Al8N4AsP3 in Cm / SevenNet-l3i5 (machine-learned potential) / bulk modulus: 97 GPa
NbMoW12Al2 in C2/m / PET-MAD-S 1.6 (machine-learned potential) / bulk modulus: 222 GPa